Computed values

DFT (PBEsol) predicts that SnGeSiO6 (P2) has an electron effective mass of 0.50 mₑ.

DFT (PBE) predicts that rhombohedral SrSc₂ZrO₆ (R32) has an electron effective mass of 0.71 mₑ.

DFT (PBEsol) predicts that HfSiC2 (P63mc) (+1.6% biaxial strain in the (0001) plane) has an electron effective mass of 0.32 mₑ.

r²SCAN+rVV10 gives orthorhombic CaSrTi₂O₆ (Pmm2) an electron effective mass of 0.70 mₑ.

DFT (PBE) gives cubic NaLaTi₂O₆ (Fm3̄m) (remark: doubtful) an electron effective mass of 0.58 mₑ.

DFT (PBE) gives MgZnW2O8 (P2) an electron effective mass of 1.73 mₑ.

DFT (r2SCAN) gives tetragonal Ba₆SiGeO₁₀ (I4̄2m) (+1% (110) biaxial strain, out-of-plane dimension fixed) (remark: doubtful) an electron effective mass of 0.54 mₑ.

DFT (PBEsol) gives orthorhombic ScGaNb₂O₈ (C222) (remark: doubtful) an electron effective mass of 0.49 mₑ.

AM05 gives orthorhombic CsCu₂Br₃ (Cmcm) an electron effective mass of 0.34 mₑ.

DFT (r2SCAN) gives wurtzite GaN (P63mc) (+2% biaxial strain in the (0001) plane) an electron effective mass of 0.17 mₑ. In the lab, unstrained GaN (wurtzite, P63mc) shows an electron mass of 0.2 m_e (300 K).

PBE+D3(BJ) predicts that rhombohedral MgInAlO₄ (R3m) (+1% [11̄00] uniaxial strain) has an electron effective mass of 0.30 mₑ.

mBJ predicts that Mg2SnGeN4 (Pc) (+1.5% biaxial strain in the (100) plane) has an electron effective mass of 0.28 mₑ.

revPBE gives t-ZrO₂ (biaxial ε∥ = -3.6%, (110) plane) an electron effective mass of 0.74 mₑ.

DFT (PBEsol) gives tetragonal ZrTiO₄ (P4̄m2) (remark: doubtful) an electron effective mass of 1.00 mₑ.

DFT (PBE) predicts that KCuZrS3 (Cmcm) (-1% biaxial strain in the (100) plane) (remark: doubtful) has an electron effective mass of 0.78 mₑ.

PBE+D3(BJ) predicts that hexagonal In₄Se₃S (P6̄m2) has an electron effective mass of 0.08 mₑ.

DFT (PBEsol) predicts that HfZrGe2O8 (I-4) (+0.75% biaxial strain in the (001) plane) has an electron effective mass of 0.86 mₑ.

DFT (PBEsol) gives monoclinic Mg₃CdZn₂O₆ (Cm) (+3% [010] uniaxial strain) (remark: doubtful: the differences between the cells may be largely numerical noise or rounding) an electron effective mass of 0.25 mₑ.

DFT (PBE) predicts that rhombohedral InAlSb₂ (R3m) (biaxial ε∥ = +1.5%, (0001) plane) has an electron effective mass of 0.03 mₑ.

PBE+U predicts that rhombohedral Mn₂SnTiO₆ (R3) has an electron effective mass of 1.38 mₑ.

DFT (PBEsol) gives orthorhombic BaSr₂Ti₃O₉ (Cmmm) an electron effective mass of 0.54 mₑ.

PBE+D4 gives MgCd2ZnO4 (Pm) (+1.6% biaxial strain in the (100) plane, other dimensions held) an electron effective mass of 0.14 mₑ.

DFT (r2SCAN) predicts that delafossite InAgO₂ has an electron effective mass of 0.31 mₑ.

DFT (r2SCAN) predicts that monoclinic ZrGe₂Si₃N₈ (C2) has an electron effective mass of 0.46 mₑ.